HCOOH(ads) → CHOH(ads) + O(ads) on Ru(10-15) at a PhEt precoverage of 1.8 nm⁻², 1.69 nm² cell, PhEt: ethylbenzene by harmonic transition-state theory on rev-vdW-DF2 (remark: this method missed its lab check on clean surfaces' barriers) -> log10 of the reverse rate constant in s⁻¹ at 300 °C, per site at unit coverages -0.6
the reaction CH3OH* → CH2OH* + H* on Ir(211) precovered with 9.1 CO per nm², 1.09 nm² cell by harmonic transition-state theory on r2SCAN+rVV10//rev-vdW-DF2 (remark: the same calculation in rev-vdW-DF2 missed its lab check on clean surfaces' barriers; the layer rearranges into a higher form than its reference, and a lower one may exist) -> log10 of the reverse rate constant in s⁻¹ at 300 °C, per site at unit coverages 7.3